r2SCAN+rVV10 run on CaGaAlSe4 (space group P4/nbm), at 300 K finished: lattice thermal conductivity = 2.5 W/(m K), isotopically pure lattice thermal conductivity = 2.5 W/(m K), lattice thermal conductivity in 100 nm grains = 1.8 W/(m K), lattice thermal diffusivity = 1.6 mm²/s, isochoric heat capacity = 1.56 MJ/(m³ K), heat capacity weighted anharmonic linewidth percent of frequency = 1.9
r2SCAN run on CeHf3O8 (space group P1), at 300 K finished: lattice thermal conductivity = 5.0 W/(m K), isotopically pure lattice thermal conductivity = 5.1 W/(m K), lattice thermal conductivity in 100 nm grains = 3.7 W/(m K), lattice thermal diffusivity = 1.8 mm²/s, isochoric heat capacity = 2.73 MJ/(m³ K), heat capacity weighted anharmonic linewidth percent of frequency = 2.5
r2SCAN run on AgCuF6 (space group R-3), at 600 K finished: lattice thermal conductivity (a) = 3.8 W/(m K), lattice thermal conductivity (b) = 3.8 W/(m K), lattice thermal conductivity (c) = 5.5 W/(m K)
r2SCAN run on Mg3MnN4 (space group Pmn21), at 300 K finished: lattice thermal conductivity = 23 W/(m K), isotopically pure lattice thermal conductivity = 23 W/(m K), lattice thermal conductivity in 100 nm grains = 13 W/(m K), lattice thermal diffusivity = 9.3 mm²/s, isochoric heat capacity = 2.47 MJ/(m³ K), heat capacity weighted anharmonic linewidth percent of frequency = 1.0
r2SCAN+U run on AgNiGaF6 (space group P-31c), at 600 K finished: lattice thermal conductivity = 1.2 W/(m K), isotopically pure lattice thermal conductivity = 1.2 W/(m K), lattice thermal conductivity in 100 nm grains = 1.2 W/(m K), lattice thermal diffusivity = 0.41 mm²/s, isochoric heat capacity = 2.93 MJ/(m³ K), heat capacity weighted anharmonic linewidth percent of frequency = 7.3
r2SCAN run on YScOSe2 (space group P4/nmm), at 600 K finished: lattice thermal conductivity = 3.1 W/(m K), isotopically pure lattice thermal conductivity = 3.1 W/(m K), lattice thermal conductivity in 100 nm grains = 2.7 W/(m K), lattice thermal diffusivity = 1.6 mm²/s, isochoric heat capacity = 1.94 MJ/(m³ K), heat capacity weighted anharmonic linewidth percent of frequency = 3.8
r2SCAN run on LiPr2(CN2)2F3 (space group C2/c), at 300 K finished: lattice thermal conductivity = 2.3 W/(m K), isotopically pure lattice thermal conductivity = 2.4 W/(m K), lattice thermal conductivity in 100 nm grains = 2.0 W/(m K), lattice thermal diffusivity = 0.94 mm²/s, isochoric heat capacity = 2.50 MJ/(m³ K), heat capacity weighted anharmonic linewidth percent of frequency = 4.2
r2SCAN+U run on CaV4O9 (space group P4/n), at 600 K finished: lattice thermal conductivity = 4.3 W/(m K), isotopically pure lattice thermal conductivity = 4.3 W/(m K), lattice thermal conductivity in 100 nm grains = 3.4 W/(m K), lattice thermal diffusivity = 1.4 mm²/s, isochoric heat capacity = 3.04 MJ/(m³ K), heat capacity weighted anharmonic linewidth percent of frequency = 2.6